Simulation summary

Calculations on the recoil ejection of H from the surface of surface obtained by adding 3.1 HF units per nm² to clean Ge(100) with p(2×2) dimer buckling (PKA: H with 1 H–Ge bond to the surface, depth from topmost atom: 0.12 Å, direction: outward normal, cell: 1.28 nm², temperature: 0 K) with r2SCAN molecular dynamics (remark: not checked against measurements) yield an outward kinetic energy of escaped hydrogen (estimated, 3.308 eV recoil) of 0.08 eV and an outward kinetic energy of escaped hydrogen (estimated, 4.714 eV recoil) of 1.52 eV.